r2SCAN gives RbNaSiF₆ (P312) a nearest-neighbour Si–F distance of 1.70 angstrom, a nearest-neighbour Na–F distance of 2.28 angstrom and a nearest-neighbour Rb–F distance of 2.81 angstrom. r2SCAN+U predicts that BaMo₂F₈ (Immm) has an effective mass of electrons of 1.10 m₀. r2SCAN predicts that Mg₂Pd₂Sn (P4/mbm) has a cell volume per atom of 18 Å3/atom. r2SCAN gives Hf₃Ni₈Cu (R3m) a computed electronic band gap E_g with SOC included of 0.00 eV.